PBEsol run on polar orthorhombic (Pca21) Hf0.5Zr0.5O2 with Tb on 12.5% of the cation sites and compensating vacancies on 3.12% of the O sites, stress-free, one quasi-random Hf14Zr14Tb4O62 cell finished: direction-averaged clamped-strain static permittivity = 25.8, static dielectric constant along the long a axis at fixed strain = 21.9, static dielectric constant along b at fixed strain = 26.1, εcc(0) at fixed strain, c being the polar axis = 29.4
r²SCAN run on Cr-doped tetragonal (P42/nmc) Hf0.5Zr0.5O2 with Cr on 6.25% of cation sites and compensating vacancies on 1.56% of O sites, stress-free, one quasi-random Hf15Zr15Cr2O63 cell (remark: the same calculation in r2SCAN+rVV10 missed its lab check; the tetragonal cell is distorted, and is tetragonal only on average) finished: direction-averaged clamped-strain static permittivity = 36.2, lowest principal static dielectric constant at constant strain = 19.6, ε2^S (static, ε1^S ≤ ε2^S ≤ ε3^S, principal values) = 38.9, greatest principal value of the static relative permittivity tensor at zero strain change = 50.0
PBEsol run on rutile polymorph of TiO2, (001) film strained 25% of the way to the lattice of IrO2, space group P42/mnm, the ideal rutile cell's axes a ≤ b, single domain at 0 K and fixed strain (remark: the same calculation in r2SCAN+rVV10 missed its lab check; functionals disagree over twofold along one direction; undoped rutile TiO2 comes out much too soft) finished: average total (electronic + ionic) dielectric constant = 489, out-of-plane static dielectric constant = 840, static relative permittivity along the a axis = 316, b-axis static dielectric constant = 316, static dielectric constant along c = 840
LDA run on perovskite SrTiO3 with 3 Ba for Sr in 4 formula units, lowest arrangement found, (001) film at +1% biaxial strain, space group Pmm2, pseudocubic axes a ≤ b, single domain at 0 K and fixed strain (remark: the same calculation in r2SCAN+rVV10 missed its lab check; for one orientation of the dopants; the cell is polar, so this may be a frozen ferroelectric's response; omits the quantum motion that keeps real SrTiO3 non-polar) finished: average total (electronic + ionic) dielectric constant = 118, out-of-plane static dielectric constant = 230, static relative permittivity along the a axis = 61.9, b-axis static dielectric constant = 61.9, static dielectric constant along c = 230
r2SCAN+rVV10 run on charge-compensated Al/Y co-doped polar orthorhombic HfO2 (Pca2_1) with Al on 6.25% and Y on 6.25% of cation sites and vacancies on 3.12% of O sites, stress-free, one quasi-random Hf28Al2Y2O62 cell (remark: the polar phase is strongly distorted) finished: direction-averaged clamped-strain static permittivity = 26.6, static dielectric constant along the long a axis at fixed strain = 19.1, static dielectric constant along b at fixed strain = 27.8, εcc(0) at fixed strain, c being the polar axis = 32.8
PBEsol run on perovskite SrTiO3 with 2 In for Ti and 1 O vacancy in 8 formula units, lowest arrangement found, stress-free, space group P1, pseudocubic axes a ≤ b ≤ c, single domain at 0 K and fixed strain (remark: the same calculation in r2SCAN+rVV10 missed its lab check; the cell is polar, so this may be a frozen ferroelectric's response; omits the quantum motion that keeps real SrTiO3 non-polar) finished: average total (electronic + ionic) dielectric constant = 99.0, static relative permittivity along the a axis = 129, b-axis static dielectric constant = 124, static dielectric constant along c = 44.0
LDA run on (111) superlattice composed of the perovskites SrTiO3 and CaZrO3, 1 and 1 cation planes in turn, stress-free, space group Pc, pseudocubic axes a ≤ b ≤ c, single domain at 0 K and fixed strain (remark: the same calculation in r2SCAN+rVV10 missed its lab check; the cell is polar, so this may be a frozen ferroelectric's response; omits the quantum motion that keeps real SrTiO3 non-polar) finished: average total (electronic + ionic) dielectric constant = 51.2, total (electronic + ionic) out-of-plane dielectric constant = 50.1, static relative permittivity along the a axis = 55.2, b-axis static dielectric constant = 49.2, static dielectric constant along c = 49.2
r²SCAN run on lutetium and tantalum co-doped tetragonal-phase Hf0.5Zr0.5O2 (P42/nmc), at 6.25% and 6.25% of cation sites, respectively, stress-free, one quasi-random Hf14Zr14Lu2Ta2O64 cell (remark: the same calculation in r2SCAN+rVV10 missed its lab check; linear only in small fields) finished: direction-averaged clamped-strain static permittivity = 66.0, lowest principal static dielectric constant at constant strain = 19.6, ε2^S (static, ε1^S ≤ ε2^S ≤ ε3^S, principal values) = 78.1, greatest principal value of the static relative permittivity tensor at zero strain change = 100.5
LDA run on (001)-oriented TiO2/SiO2 superlattice in the rutile structure, 1 and 1 cation planes in turn, stress-free, space group Cmmm, the ideal rutile cell's axes a ≤ b, single domain at 0 K and fixed strain (remark: the same calculation in r2SCAN+rVV10 missed its lab check; functionals disagree over twofold along one direction; undoped rutile TiO2 comes out much too soft) finished: average total (electronic + ionic) dielectric constant = 85.4, total (electronic + ionic) out-of-plane dielectric constant = 206, static relative permittivity along the a axis = 25.0, b-axis static dielectric constant = 25.0, static dielectric constant along c = 206
LDA run on TiO2 (structure type: anatase), (100) film at -2% biaxial strain, space group Imma, the ideal anatase cell's axes, single domain at 0 K and fixed strain (remark: the same calculation in r2SCAN+rVV10 missed its lab check) finished: average total (electronic + ionic) dielectric constant = 45.3, out-of-plane static dielectric constant = 72.1, static relative permittivity along the a axis = 72.1, b-axis static dielectric constant = 39.2, static dielectric constant along c = 24.6
PBEsol run on P42/nmc tetragonal ZrO2:(Gd,F), Gd on 3.12% of cation sites, F on 1.56% of anion sites, stress-free, one quasi-random Zr31GdO63F cell (remark: the same calculation in r2SCAN+rVV10 missed its lab check) finished: direction-averaged clamped-strain static permittivity = 52.7, lowest principal static dielectric constant at constant strain = 19.9, ε2^S (static, ε1^S ≤ ε2^S ≤ ε3^S, principal values) = 66.3, greatest principal value of the static relative permittivity tensor at zero strain change = 72.0
r²SCAN run on t-ZrO2 (P42/nmc), clamped to the polar phase's (001) plane at -2% biaxial strain, in its own lowest orientation (remark: the same calculation in r2SCAN+rVV10 missed its lab check) finished: direction-averaged clamped-strain static permittivity = 42.5, clamped out-of-plane static dielectric constant with the c axis lying in the film plane = 59.8, lowest principal static dielectric constant at constant strain = 18.1, ε2^S (static, ε1^S ≤ ε2^S ≤ ε3^S, principal values) = 49.4, greatest principal value of the static relative permittivity tensor at zero strain change = 59.8
LDA run on O-deficient orthorhombic Pca2_1 Hf0.5Zr0.5O2 with uncompensated vacancies on 1.56% of the O sites, (001) film at -2% biaxial strain, one quasi-random Hf16Zr16O63 cell (remark: not checked against measurements) finished: direction-averaged clamped-strain static permittivity = 21.6, static relative permittivity εr along the film normal at constant strain = 22.6, direction-averaged optical permittivity = 5.57, static dielectric constant along the long a axis at fixed strain = 19.0, static dielectric constant along b at fixed strain = 23.1, εcc(0) at fixed strain, c being the polar axis = 22.6
r²SCAN run on monoclinic (P21/c) HfO2 with Ce on 12.5% of the cation sites, clamped to the polar phase's (001) plane at +2% biaxial strain, in its own lowest orientation, one quasi-random Hf28Ce4O64 cell (remark: not checked against measurements) finished: direction-averaged clamped-strain static permittivity = 19.7, εzz(0) at fixed strain, z along the film normal, long and twofold axes perpendicular to z = 22.2, direction-averaged optical permittivity = 4.79, lowest principal static dielectric constant at constant strain = 17.0, ε2^S (static, ε1^S ≤ ε2^S ≤ ε3^S, principal values) = 19.9, greatest principal value of the static relative permittivity tensor at zero strain change = 22.3
r²SCAN run on tetragonal Hf0.5Zr0.5O2 in P42/nmc with La at 3.12% and Al at 3.12% of the cation sites and O vacancies at 1.56% of the O sites for charge neutrality, stress-free, one quasi-random Hf15Zr15LaAlO63 cell (remark: the same calculation in r2SCAN+rVV10 missed its lab check; the tetragonal cell is distorted, and is tetragonal only on average; the cell is held, and may deform if free) finished: direction-averaged clamped-strain static permittivity = 33.9, lowest principal static dielectric constant at constant strain = 26.8, ε2^S (static, ε1^S ≤ ε2^S ≤ ε3^S, principal values) = 30.5, greatest principal value of the static relative permittivity tensor at zero strain change = 44.6
r2SCAN+rVV10 with PBEsol's Born charges and ε∞ run on TiO2 (anatase, 8 f.u.) with P on 1 of the Ti sites and N on 1 of the O sites, lowest arrangement found, stress-free, space group P1, the ideal anatase cell's axes a ≤ b, single domain at 0 K and fixed strain (remark: this method missed its lab check; the cell is polar, so this may be a frozen ferroelectric's response) finished: average total (electronic + ionic) dielectric constant = 40.2, static relative permittivity along the a axis = 45.2, b-axis static dielectric constant = 53.8, static dielectric constant along c = 21.7
r²SCAN run on Hf0.5Zr0.5O2:(Ga,Ta) in the polar Pca2₁ phase, on 6.25% and 6.25% of cation sites respectively, stress-free, one quasi-random Hf14Zr14Ga2Ta2O64 cell finished: direction-averaged clamped-strain static permittivity = 24.7, static dielectric constant along the long a axis at fixed strain = 20.4, static dielectric constant along b at fixed strain = 27.4, εcc(0) at fixed strain, c being the polar axis = 26.4
PBEsol run on monoclinic (P21/c) ZrO2 with Gd on 6.25% of the cation sites and compensating vacancies on 1.56% of the O sites, clamped to the polar phase's (111) plane at +1% biaxial strain, in its own lowest orientation, one quasi-random Zr30Gd2O63 cell (remark: not checked against measurements) finished: direction-averaged clamped-strain static permittivity = 21.8, static ε^S33 in the film frame, long axis at ~55° and twofold axis at ~55° to the film normal, normal within the obtuse monoclinic angle = 22.7, direction-averaged optical permittivity = 5.42, lowest principal static dielectric constant at constant strain = 19.2, ε2^S (static, ε1^S ≤ ε2^S ≤ ε3^S, principal values) = 22.4, greatest principal value of the static relative permittivity tensor at zero strain change = 23.7
LDA run on O-deficient orthorhombic Pca2_1 HfO2 with uncompensated vacancies on 1.56% of the O sites, stress-free, Hf32O63 cell (remark: not checked against measurements) finished: direction-averaged clamped-strain static permittivity = 21.2, direction-averaged optical permittivity = 5.36, static dielectric constant along the long a axis at fixed strain = 19.1, static dielectric constant along b at fixed strain = 23.5, εcc(0) at fixed strain, c being the polar axis = 20.9
LDA run on 4-formula-unit SrTiO3 perovskite supercell with 1 Ba substituted for Sr, (001) film at +1% biaxial strain, space group Pm, pseudocubic axes a ≤ b, single domain at 0 K and fixed strain (remark: the same calculation in r2SCAN+rVV10 missed its lab check; for one orientation of the dopants; the cell is polar, so this may be a frozen ferroelectric's response; omits the quantum motion that keeps real SrTiO3 non-polar) finished: average total (electronic + ionic) dielectric constant = 135, out-of-plane static dielectric constant = 176, static relative permittivity along the a axis = 111, b-axis static dielectric constant = 118, static dielectric constant along c = 176
r2SCAN+rVV10 with PBEsol's Born charges and ε∞ run on rutile TiO2 with 5 Zr for Ti in 8 formula units, one quasi-random cell, stress-free, space group Imm2, the ideal rutile cell's axes a ≤ b, single domain at 0 K and fixed strain (remark: this method missed its lab check; the cell is polar, so this may be a frozen ferroelectric's response; undoped rutile TiO2 comes out much too soft) finished: average total (electronic + ionic) dielectric constant = 47.9, static relative permittivity along the a axis = 44.2, b-axis static dielectric constant = 44.2, static dielectric constant along c = 55.4
r2SCAN+rVV10 run on indium and tantalum co-doped tetragonal-phase HfO2 (P42/nmc), at 12.5% and 12.5% of cation sites, respectively, stress-free, one quasi-random Hf24In4Ta4O64 cell (remark: this method missed its lab check; the tetragonal cell is distorted, and is tetragonal only on average) finished: direction-averaged clamped-strain static permittivity = 54.9, lowest principal static dielectric constant at constant strain = 17.3, ε2^S (static, ε1^S ≤ ε2^S ≤ ε3^S, principal values) = 45.1, greatest principal value of the static relative permittivity tensor at zero strain change = 102.2
r²SCAN run on Zn-doped monoclinic ZrO2 (P21/c) with Zn on 3.12% of cation sites and charge-compensating vacancies on 1.56% of O sites, clamped to the polar phase's (001) plane at -2% biaxial strain, in its own lowest orientation, one quasi-random Zr31ZnO63 cell (remark: not checked against measurements) finished: direction-averaged clamped-strain static permittivity = 19.0, static ε^S33 in the film frame, long axis along the normal and twofold axis in the plane = 16.3, direction-averaged optical permittivity = 4.84, lowest principal static dielectric constant at constant strain = 16.0, ε2^S (static, ε1^S ≤ ε2^S ≤ ε3^S, principal values) = 20.2, greatest principal value of the static relative permittivity tensor at zero strain change = 20.9
r2SCAN+rVV10 run on monoclinic Hf0.5Zr0.5O2, space group P21/c, with Si substituted on 9.38% of the cation sublattice, stress-free, one quasi-random Zr15Hf14Si3O64 cell (remark: the monoclinic phase is strongly distorted) finished: direction-averaged clamped-strain static permittivity = 19.1, lowest principal static dielectric constant at constant strain = 16.2, ε2^S (static, ε1^S ≤ ε2^S ≤ ε3^S, principal values) = 19.3, greatest principal value of the static relative permittivity tensor at zero strain change = 21.8
r2SCAN+rVV10 run on Er-doped monoclinic Hf0.5Zr0.5O2 (P21/c) with Er on 6.25% of cation sites and charge-compensating vacancies on 1.56% of O sites, stress-free, one quasi-random Hf15Zr15Er2O63 cell finished: direction-averaged clamped-strain static permittivity = 18.1, lowest principal static dielectric constant at constant strain = 15.3, ε2^S (static, ε1^S ≤ ε2^S ≤ ε3^S, principal values) = 18.7, greatest principal value of the static relative permittivity tensor at zero strain change = 20.2
PBEsol run on tetragonal (P42/nmc) HfO2 with Si on 6.25% of the cation sites, clamped to the polar phase's (001) plane at -1% biaxial strain, in its own lowest orientation, one quasi-random Hf30Si2O64 cell (remark: the same calculation in r2SCAN+rVV10 missed its lab check; the tetragonal cell is distorted, and is tetragonal only on average) finished: direction-averaged clamped-strain static permittivity = 33.1, clamped out-of-plane static dielectric constant with the c axis lying in the film plane = 34.9, lowest principal static dielectric constant at constant strain = 19.9, ε2^S (static, ε1^S ≤ ε2^S ≤ ε3^S, principal values) = 34.8, greatest principal value of the static relative permittivity tensor at zero strain change = 44.6
LDA run on monoclinic P21/c phase of HfO2 with 6.25 cat.% Sn and an uncompensated O-vacancy site fraction of 1.56%, stress-free, one quasi-random Hf30Sn2O63 cell (remark: not checked against measurements) finished: direction-averaged clamped-strain static permittivity = 18.2, direction-averaged optical permittivity = 5.12, lowest principal static dielectric constant at constant strain = 14.9, ε2^S (static, ε1^S ≤ ε2^S ≤ ε3^S, principal values) = 19.0, greatest principal value of the static relative permittivity tensor at zero strain change = 20.9
r²SCAN run on Gd-doped tetragonal (P42/nmc) HfO2 with Gd on 12.5% of cation sites and compensating vacancies on 3.12% of O sites, clamped to the polar phase's (001) plane at 0% biaxial strain, in its own lowest orientation, one quasi-random Hf28Gd4O62 cell (remark: the same calculation in r2SCAN+rVV10 missed its lab check; the tetragonal cell is distorted, and is tetragonal only on average) finished: direction-averaged clamped-strain static permittivity = 25.2, clamped out-of-plane static dielectric constant with the c axis lying in the film plane = 28.6, lowest principal static dielectric constant at constant strain = 19.0, ε2^S (static, ε1^S ≤ ε2^S ≤ ε3^S, principal values) = 27.1, greatest principal value of the static relative permittivity tensor at zero strain change = 29.4
HSE06 run on La:Hf0.5Zr0.5O2, monoclinic P21/c, with La on 6.25% of cation sites, compensating V_O on 1.56% and uncompensated V_O on 1.56% of O sites, stress-free, one quasi-random Hf15Zr15La2O62 cell (remark: not checked against measurements) finished: direction-averaged clamped-strain static permittivity = 19.2, direction-averaged optical permittivity = 4.56, lowest principal static dielectric constant at constant strain = 16.3, ε2^S (static, ε1^S ≤ ε2^S ≤ ε3^S, principal values) = 19.8, greatest principal value of the static relative permittivity tensor at zero strain change = 21.5
HSE06 run on tetragonal (P42/nmc) ZrO2 with Sr on 6.25% of the cation sites and Mo on 6.25% of the cation sites, stress-free, one quasi-random Zr28Sr2Mo2O64 cell (remark: the same calculation in r2SCAN+rVV10 missed its lab check) finished: direction-averaged clamped-strain static permittivity = 38.8, lowest principal static dielectric constant at constant strain = 24.9, ε2^S (static, ε1^S ≤ ε2^S ≤ ε3^S, principal values) = 44.9, greatest principal value of the static relative permittivity tensor at zero strain change = 46.8
r2SCAN+rVV10 run on tetragonal P42/nmc Hf0.5Zr0.5O2 with Ti substituting 6.25% of the cations, clamped to the polar phase's (111) plane at +2% biaxial strain, in its own lowest orientation, one quasi-random Hf15Zr15Ti2O64 cell (remark: this method missed its lab check; the tetragonal cell is distorted, and is tetragonal only on average) finished: direction-averaged clamped-strain static permittivity = 45.5, out-of-plane static permittivity at fixed strain, fourfold axis about 55° from the film normal = 31.9, lowest principal static dielectric constant at constant strain = 18.9, ε2^S (static, ε1^S ≤ ε2^S ≤ ε3^S, principal values) = 38.8, greatest principal value of the static relative permittivity tensor at zero strain change = 78.9
r2SCAN+rVV10 run on tetragonal P42/nmc HfO2 with Ce substituting 25% of the cations, stress-free, one quasi-random Hf24Ce8O64 cell (remark: this method missed its lab check; the tetragonal cell is distorted, and is tetragonal only on average; the cell is held, and may deform if free; linear only in small fields; functionals disagree widely) finished: direction-averaged clamped-strain static permittivity = 62.8, lowest principal static dielectric constant at constant strain = 23.2, ε2^S (static, ε1^S ≤ ε2^S ≤ ε3^S, principal values) = 75.4, greatest principal value of the static relative permittivity tensor at zero strain change = 89.8